the cubic cesium silver iron chloride(110) surface (7.1 Å slab) was studied in r2SCAN+rVV10 (remark: not the ground state), where its maximum local spin moment equals 3.983 μB. gadolinium pyrosilicate [C2/m] was studied in TASK, where its maximum local spin moment equals 6.747 μB. Within r2SCAN+rVV10, the titanium vanadium molybdenum oxide TiVMo2O6 [R3] (remark: doubtful) is found to have a maximum local spin moment of 1.699 μB. Within HSEsol, the (111) surface of Rb2ReCl6 [Fm-3m] (23.0 Å film) (remark: not the ground state) is found to have a maximum local spin moment of 2.103 μB. CaInVF6 [P312] was studied in HLE17, where its maximum local spin moment equals 1.912 μB. A 2D form of Hf3VS4Se4 [Pm] (2-layer-thick film) was studied in HSE06+D3(BJ), where its maximum local spin moment equals 1.327 μB. SrMnTeO6 [P312] was studied in r2SCAN, where its maximum local spin moment equals 2.636 μB. Within r2SCAN, BaGdCl5 [C2/c] is found to have a maximum local spin moment of 6.995 μB. HNiOF [R3m] was studied in PBEsol+U, where its maximum local spin moment equals 1.753 μB. Ba2TbSbO6 [Fm-3m] was studied in TASK, where its maximum local spin moment equals 5.827 μB. the molybdenum gallium oxide MoGaO3 [C2/c] was studied in LDA (remark: not the ground state), where its maximum local spin moment equals 1.503 μB. Within PBEsol, the (010) surface of LaCrS3 [Pnma] (3.8 Å film) is found to have a maximum local spin moment of 1.626 μB. Sb_{Se} (site 1 of 3) in selenium monosulfide [P1] (substituted fraction x = 1/12) was studied in MS0, where its maximum local spin moment equals 0.333 μB. Within r2SCAN+rVV10, La2FeAlO6 [I4/m] (remark: not the ground state) is found to have a maximum local spin moment of 4.034 μB. A (11-20)-oriented surface of lithium manganese iridium oxide LiMnIrO6 [P312] (10.0 Å slab) was studied in HISS, where its maximum local spin moment equals 2.721 μB. Within PBEsol, a (110)-oriented surface of barium calcium iron oxide Ba2CaFeO6 [Fm-3m] (5.8 Å slab) is found to have a maximum local spin moment of 1.515 μB.